Computed values

Pt5Ni2 (I4/mmm), ε_[110] = +0.5%, uniaxial by HISS -> theoretical VBM–CBM gap 0.00 eV
Hg3STe2 (P1) by r²SCANh -> theoretical VBM–CBM gap 1.90 eV
Ba2CeSnO6 (Fm-3m) by HISS -> theoretical VBM–CBM gap 5.20 eV
AlNbO4 (P21212), (100)-plane biaxial strain: -1% by HSE06 hybrid DFT -> theoretical VBM–CBM gap 3.80 eV
Cu4P3S4 (P-1) by DFT-LDA -> theoretical VBM–CBM gap 0.96 eV
Zr10CrW (P-1), (001)-plane biaxial strain: +0.8% by HSE06 hybrid DFT -> theoretical VBM–CBM gap 0.00 eV
K3CuS2 (I41/amd) by HSE06 hybrid DFT -> theoretical VBM–CBM gap 3.33 eV
TeAsBr (P3m1) by rev-vdW-DF2 -> theoretical VBM–CBM gap 0.86 eV
C6H8Cl2N2Ni (P2/c), at a pressure of 4.5 GPa by B3LYP -> theoretical VBM–CBM gap 3.60 eV
Tl2TeO2F4 (I4/m) by HSE06 hybrid DFT -> theoretical VBM–CBM gap 4.34 eV
Mg2SnGeP4 (I-4) by TASK -> theoretical VBM–CBM gap 2.33 eV
Ba3As2P (P-62m) by HSE06 hybrid DFT -> theoretical VBM–CBM gap 0.98 eV
Mn3ZnSeTe3 (P3m1) by HSE06 hybrid DFT -> theoretical VBM–CBM gap 1.43 eV
MgLa2 (I4/mmm), at 3 GPa by HSE06 hybrid DFT -> theoretical VBM–CBM gap 0.00 eV
KYHfTiO6 (F-43m) by HSE06 hybrid DFT -> theoretical VBM–CBM gap 3.79 eV
FeAu2In (Pmmm), ε_[100] = +3%, uniaxial by GGA-PBEsol -> theoretical VBM–CBM gap 0.00 eV
RbCaSbBr6 (P312) by DFT-LDA -> theoretical VBM–CBM gap 3.03 eV
RbPtO6I (P312), in the KPtO6I lattice by TPSSh -> theoretical VBM–CBM gap 3.15 eV
Pb2ZrO4 (I4/mmm), in the Ba2ZrO4 lattice by GGA-PBEsol -> theoretical VBM–CBM gap 1.75 eV
MoPt4Ni3 (I4/mmm), at a pressure of 6 GPa by GAM -> theoretical VBM–CBM gap 0.00 eV
Li2HgSnS2Te2 (C2) by OFR2 -> theoretical VBM–CBM gap 1.23 eV
Pb2Mg2SSe3 (P4mm), +3% biaxial strain in the (110) plane by HSE06 hybrid DFT -> theoretical VBM–CBM gap 1.38 eV
Cs2LiMnCl6 (Fm-3m) by optPBE-vdW -> theoretical VBM–CBM gap 0.00 eV
Mo3Al (Fm-3m), in the Fe3Al lattice by TM -> theoretical VBM–CBM gap 0.00 eV; vs experimental value: unstrained Mo3Al (A15, Pm-3n): band gap = 0 eV (a metal, no gap)
CsMg2Cu2As3 (Pmmm) by HSE06 hybrid DFT -> theoretical VBM–CBM gap 0.00 eV
LaPdPtGe2 (C2) by HSE06 hybrid DFT -> theoretical VBM–CBM gap 0.00 eV
CrMoAs2 (Pmc21), at a pressure of 4 GPa by HSE06 hybrid DFT -> theoretical VBM–CBM gap 0.00 eV
RbGaAsH (P63mc), on the lattice of RbAlAsH by r²SCAN+D3(BJ) -> theoretical VBM–CBM gap 1.40 eV
ZnZr4In5 (P4/mmm) by r²SCAN+SOC -> theoretical VBM–CBM gap 0.00 eV
C2H6N10O2 (P-1) by HSE06+D3 -> theoretical VBM–CBM gap 4.71 eV
In7GaSe5S3 (P3m1) by PBEsol+D3(BJ) -> theoretical VBM–CBM gap 0.38 eV
MgZn2InGaO6 (Pm), +1.5% (001) biaxial strain, out-of-plane dimension fixed by GGA-PBEsol -> theoretical VBM–CBM gap 0.83 eV